- OH-terminated amorphous SiO2 (4.1 OH nm⁻²), etch step (*O)2SiF2 + HBr(g) → (*O)SiBrF2 + *OH (HBr breaking the Si-O back bond; once the site has reacted with 1 HF), at the Si atom initially bonded to two F (1.57, 1.58 Å) and two O (1.60, 1.61 Å), 1.61 Å bond cleaved, 1.45 nm² surface cell: r²SCAN+rVV10 (remark: this method missed its lab check on barriers; one patch of a glass that a learned potential made; one site of one small amorphous model; the surface is metastable, as it has a lower form) activation barrier (from the adsorbed state) 1.26 eV, transition-state energy (relative to the separated reactants) 0.86 eV, reverse barrier 0.81 eV
- Si(100)-(2×1), OH + H on every dimer, non-alternating (all OH on the same side of the dimer row), reaction O-H* + O-Si(SiCl3)Cl2* → (O)2Si(SiCl3)Cl* + HCl (later ligand exchange; following O-H* + Si2Cl6 → O-Si(SiCl3)Cl2* + HCl; the grafted Si is bonded to one O of the surface; SiCl3 = trichlorosilyl), 1.18 nm² supercell: ωB97M-V//r²SCAN+rVV10 (remark: r2SCAN+rVV10 missed its lab check on barriers; may be largely strain) activation barrier 1.05 eV, reverse barrier (from the adsorbed products) 0.38 eV
- otherwise clean Ge(001)-2×1 with an in-plane strain of −3.0%, reaction Cl* + H* → HCl(g) (recombinative desorption) at the two atoms of one dimer (Ge-Cl and Ge-H), 2.41 nm² supercell: rev-vdW-DF2//r²SCAN+rVV10 (remark: r2SCAN+rVV10 missed its lab check on barriers) activation barrier 1.40 eV, reverse barrier (from the adsorbed products) 0.10 eV, overall barrier (largest rise from any state to a later one, desorption included) 1.55 eV
- otherwise clean Si0.5Ge0.5(001)(2×1) of an unrelaxed epilayer lattice-locked to silicon, −2.0% biaxial strain, reaction PH* → P* + H* (decomposition of an adsorbed fragment; the group's H moves to a surface Ge atom that is bonded to its site) bridging neighbouring atoms of two dimers in one row (Si and Si), 2.36 nm² supercell: RPBE//r²SCAN+rVV10 (remark: r2SCAN+rVV10 missed its lab check on barriers; one random arrangement of the alloy; the reference surface relaxed to a lower form) activation barrier 1.23 eV, reverse barrier 0.75 eV
- bare W(110) slab, reaction 2 SiC4H11O3* → SiC4H10O3* + C4H10 + SiH2O3* at a full inhibitor layer of butyltrihydroxysilane (bound by Si(nBu)(OH)3 → SiC4H11O3* + ½ H2; 5.4 per nm²), surface cell area 1.48 nm²: RPBE//r²SCAN+rVV10 (remark: r2SCAN+rVV10 missed its lab check on layers' densities and losses; other bonds change too) activation barrier 2.06 eV
- β-Si3N4(0001) with 6.0 NH2 and 6.0 NH per nm², etch step (*N)2SnF2 + H2O(g) → (*N)SnF2(OH) + *NH (H2O breaking the Sn-N back bond; once the site has reacted with 1 HF; Sn in place of the reacting Si atom; the site also has a dative bond to *NH2), 1.50 nm² cell: RPBE//r²SCAN+rVV10 (remark: r2SCAN+rVV10 missed its lab check on barriers; a higher saddle may lie on the way) activation barrier (from the adsorbed state) 1.66 eV, transition-state energy (relative to the separated reactants) 1.44 eV, reverse barrier 1.36 eV
- amorphous Al2O3 surface with an OH density of 7.2 nm⁻², reaction C6H6N* + H2O → aniline + OH* at a full inhibitor layer of aniline (bound by aniline + OH* → C6H6N* + H2O; 4.5 per nm²), surface cell area 1.11 nm²: ωB97M-V//r²SCAN+rVV10 (remark: r2SCAN+rVV10 missed its lab check on layers' densities and losses; a higher saddle may lie on the way; one patch of a glass that a learned potential made; the slab has a lower form) activation barrier (from the adsorbed state) 1.38 eV, transition-state energy (relative to the separated reactants) 0.48 eV
- H-covered Si(001)-2×1, with one C atom just under the site, reaction SiH4(g) + H* → SiH3* + H2(g) (exchange with a surface group; the molecule's Si atom gives one of its own H atoms to the leaving group, and takes the surface's) at a surface Si atom, 2.36 nm² cell: r²SCAN+rVV10 (remark: not checked against measurements) activation barrier (from the adsorbed state) 2.36 eV, transition-state energy (relative to the separated reactants) 2.16 eV, reverse barrier (from the adsorbed products) 2.31 eV, overall barrier (largest rise from any state to a later one, desorption included) 2.36 eV
- F-terminated TiN(111) (a full F monolayer on the sites of the next N layer), reaction F* + H2 → H* + HF, surface cell area 0.93 nm²: RPBE//r²SCAN+rVV10 (remark: r2SCAN+rVV10 missed its lab check on barriers) activation barrier (from the adsorbed state) 2.01 eV, transition-state energy (relative to the separated reactants) 2.02 eV
- bare anatase TiO2(101), etch step HCl(g) → Cl (on 1 Ti) + H (on 1 O) (HCl splitting its H-Cl bond, starting over Ti and O), 1.16 nm² cell: HSE06-D3(BJ)//r²SCAN+rVV10 (remark: not checked against measurements) activation barrier (from the adsorbed state) 0.05 eV, transition-state energy (relative to the separated reactants) -0.52 eV, reverse barrier 0.56 eV
- bare Ru(0001), reaction BuSH → C4H9S* + H* (by C-H scission; BuSH = butanethiol), 1.01 nm² cell: rev-vdW-DF2//r²SCAN+rVV10 (remark: r2SCAN+rVV10 missed its lab check on barriers) activation barrier (from the adsorbed state) 0.50 eV, transition-state energy (relative to the separated reactants) -1.27 eV
- otherwise clean Si0.25Ge0.75(001) 2×1 surface, reaction H* + H* → H2(g) (recombinative desorption) at neighbouring atoms of two dimers in one row (Si-H and Si-H), 2.51 nm² supercell: HSE06-D3(BJ)//r²SCAN+rVV10 (remark: r2SCAN+rVV10 missed its lab check on barriers; one random arrangement of the alloy) activation barrier 2.02 eV, reverse barrier (from the adsorbed products) 0.39 eV